DFT results

orthorhombic Cd$_3$Zn$_5$Se$_8$ (space group Pmm2, orthorhombic), H$_{\mathrm{i}}^{0}$, 32-atom cell by N12 -> net spin magnetization integrated over the cell 0.901 Bohr magnetons, largest on-site spin moment 0.228 Bohr magnetons
monoclinic Ga$_2$NP(010) slab (space group Cm, monoclinic), 7.0 Å film by HSE06 hybrid DFT -> ionization energy 5.40 eV
triclinic TlCrBF$_6$ (space group P1, triclinic) by DFT (PBEsol) -> largest on-site spin moment 3.394 Bohr magnetons, median photon energy of the optical transitions 8.250 eV
Sn3Ge2Se10 (space group C2/m), sheet, 2 layers by r2SCAN+D3(BJ) -> cleavage energy E$_{cl}$ 0.32 J/m^2
hexagonal NbNi$_2$Al (space group P6$_3$/mmc, hexagonal) by HSE06 hybrid DFT -> calculated energy gap 0.00 eV; vs experiment: NbNi2Al (Heusler, Fm-3m): band gap = 0 eV (a metal, no gap)
triclinic SrGe$_2$O$_5$ (space group P-1, triclinic), v$_{\mathrm{Ge}}^{0}$ (site 3 of 3), 48-atom cell by r2SCAN+rVV10 -> net spin magnetization integrated over the cell 2 Bohr magnetons, largest on-site spin moment 0.703 Bohr magnetons
ilmenite-type zinc metatitanate, Se$_{\mathrm{Zn}}$, 1 in 8 by DD-r2SCANH -> calculated E$_{gap}$ (HOMO-LUMO) 2.833 eV
cubic CsRbSnI$_6$ (space group F-43m, cubic), Fe$_{\mathrm{Sn}}$, 1 in 4 by r2SCAN meta-GGA -> substitutional energy 1.47 eV
hexagonal Ca$_2$Zn$_3$Al (space group P6$_3$/mmc, hexagonal) by DFT (PBEsol) (remark: without LO-TO splitting) -> highest phonon wavenumber at q = 0 (without LO–TO splitting) 261 cm-1
tetragonal Sr$_3$ScIn$_{12}$ (space group P4/mmm, tetragonal), v$_{\mathrm{In}}^{0}$ (site 5 of 5), 32-atom cell by HSE06 hybrid DFT -> density of states N(E) averaged over approximately E$_F$ ± 0.4 eV 0.449 states/eV per atom
trigonal Zr$_2$SnPtSe$_8$ (space group P3m1, trigonal), As$_{\mathrm{Se}}$ (site 3 of 8), 1 in 32 by r2SCAN+D3(BJ) -> unit-cell parameter a 3.777 Å, length of lattice vector c 23.61 Å, average nearest-neighbor distance at the 3-coordinate dopant site 2.645 Å, atomic volume change ΔΩ/Ω$_0$ -1.188 %
monoclinic Fr$_2$Na$_3$I$_5$ (space group C2/m, monoclinic) by PET-MAD-S 1.6 (machine-learned potential) (remark: without LO-TO splitting) -> highest phonon wavenumber at q = 0 (without LO–TO splitting) 155 cm-1
Sr2CaPt8Pd (space group C2/m), neutral Pt vacancy (7-fold site), 36-atom cell, from the pure elements by DFT (PBEsol) -> E$_{form}$ 1.86 eV
monoclinic BaLaAuTe$_3$ (space group P2$_1$/m, monoclinic) by HSE06 hybrid DFT -> calculated largest energy gap near the Fermi level 0.974 eV, calculated E$_{gap}$ (HOMO-LUMO) 0.974 eV
monoclinic B$_4$P$_2$AsSb(010) slab (space group Cm, monoclinic), 5.0 Å film by HSE03 -> ionization energy 5.63 eV
tetragonal HfZrIr$_4$Zn$_2$ (space group P4/mmm, tetragonal), Ta$_{\mathrm{Zr}}$, 1 in 4 by HSE12s (remark: doubtful) -> density of states N(E) averaged over approximately E$_F$ ± 0.4 eV 0.279 states/eV per atom
trigonal Mo$_3$VS$_6$Se$_2$ (space group P3m1, trigonal), neutral vanadium on the S site (site 6 of 6), 36-atom cell, from the pure elements by rVV10 -> E$_{form}$ 3.94 eV
orthorhombic BaPbHf$_2$O$_6$ (space group Imm2, orthorhombic), S$_{\mathrm{O}}$ (site 1 of 3), 1 in 18 by HSE06 hybrid DFT -> calculated largest energy gap near the Fermi level 4.018 eV, calculated E$_{gap}$ (HOMO-LUMO) 4.018 eV
monoclinic Zn$_3$Mo$_2$O$_9$ (space group P2$_1$/m, monoclinic), Bi$_{\mathrm{Mo}}$ (site 2 of 2), 1 in 4 by vdW-DF2 -> net spin magnetization integrated over the cell 1 Bohr magnetons, largest on-site spin moment 0.176 Bohr magnetons
tetragonal Ti$_5$MoCo$_4$ (space group P4/mmm, tetragonal), v$_{\mathrm{Ti}}^{0}$ (site 1 of 3), 40-atom cell, from the pure elements by HSE06 hybrid DFT (remark: doubtful: it includes the strain energy of another functional's geometry) -> E$_{form}$ 1.94 eV
gasparite-(La) (lanthanum orthoarsenate), v$_{\mathrm{O}}^{0}$ (site 4 of 4), 24-atom cell, from the pure elements by r2SCAN+D3(BJ)-ATM (remark: doubtful: it includes the strain energy of another functional's geometry) -> E$_{form}$ 2.65 eV
trigonal SnGe$_2$SSe$_2$ (space group P3m1, trigonal) by HSE06 hybrid DFT -> calculated largest energy gap near the Fermi level 0.408 eV, calculated E$_{gap}$ (HOMO-LUMO) 0.408 eV
trigonal In$_5$GaP$_5$As (space group P3m1, trigonal), C$_{\mathrm{P}}$ (site 4 of 5), 1 in 20 by r2SCAN meta-GGA -> calculated E$_{gap}$ (HOMO-LUMO) 0.000 eV
BaAg2Sb2 (space group P4/nmm), (110) surface, 7.2 Å film by r2SCAN meta-GGA -> calculated energy gap 0.00 eV